DFT results

Formula; Symmetry; System; Functional; Remark; Result
Sr5Pb3F; Fmmm; neutral Pb vacancy (9-fold site), 36-atom cell, from the pure elements; DFT-r2SCAN; -; E_form 1.18 eV
monoclinic NbSb4V; Cm, #8; W on the Nb site, 1 in 6; AM05; -; N(E) within ~0.4 eV of E_F 0.415 states/eV per atom
tetragonal Au3BaSi (100) surface; I4mm, #107; 9.3 Å film; HSEsol+SOC; -; N(E) within ~0.2 eV of E_F 0.406 states/eV per atom
tetragonal FeNi5P; P4/mmm, #123; -; PBEsol+DMFT; -; "largest persistent d-electron local moment in the paramagnet 2.711 μ_B; largest unscreened (instantaneous) d-shell local moment 2.877 μ_B"
zirconium nitride chloride; -; atomically thin sheet; optB88-vdW; -; electron affinity 4.77 eV
Sr2MnTe2F2; P-4m2; neutral Sr vacancy, 28-atom cell; DFT-PBEsol; doubtful: the moment doesn't fit the electron count, so bands are partly filled on this k-mesh; "net magnetic moment of the simulation cell (spin only) 0.707 μ_B; maximum spin magnetic moment on a single atom 3.857 μ_B"
TiNiSi4; C2/m; neutral Ni vacancy, 36-atom cell, from the pure elements; DFT-PBEsol; -; E_form 2.25 eV
CoC4N2H4Cl2; -; P substituting for C in a sheet, 1 in 8; DFT-HSE06; doubtful: the run may have ended in a false, metastable or unconverged electronic or spin state; ionization potential 5.89 eV
W3Te4; -; (10-11) film, about 14 Å thick, with S for the outermost Te; DFT-r2SCAN; -; workfunction 4.96 eV
monoclinic IrO5SrZn; C2/c, #15; neutral Ir on the Zn site, 32-atom cell; DFT-r2SCAN; doubtful; "N(E) within ~0.4 eV of E_F 0.329 states/eV per atom; spin polarisation in the vicinity of the Fermi level -40.95 %; net magnetic moment of the simulation cell (spin only) 7.012 μ_B; maximum spin magnetic moment on a single atom 0.977 μ_B"
tetragonal Pd12VW2; I4/m, #87; -; PET-OMat-S (machine-learned potential); -; "G_Hill 72.38 GPa; Hill-averaged Young's modulus 192.7 GPa; elastic constant C11 268.4 GPa; elastic constant C12 126.5 GPa; elastic constant C13 168.7 GPa; elastic constant C33 250.9 GPa"
monoclinic BaLi2SSeSiTe2; Cm, #8; -; PET-OMat-S (machine-learned potential); -; "speed of sound (shear waves, polycrystal) 1.819 km s⁻¹; Debye temperature Θ_D from the average sound velocity 199.1 K"